First-principles data

Compound; Space group; System; Method; Result
L12 PtNi3; Pm-3m; Cu substituting for Pt, 1 in 8; BEEF-vdW; "near-Fermi-level density of states (DOS, window half-width ≈ 0.4 eV) 1.454 states/eV per atom; spin polarization near the Fermi level -56.06 %; net spin magnetic moment per cell 17.71 μ_B; maximum local spin moment 0.661 μ_B"
PtAu8Ag6; R-3; Pt_Au^0 defect (next to 5 Ag, 7 Au and 1 Pt), 30-atom supercell; vdW-DF2; near-Fermi-level density of states (DOS, window half-width ≈ 0.4 eV) 0.288 states/eV per atom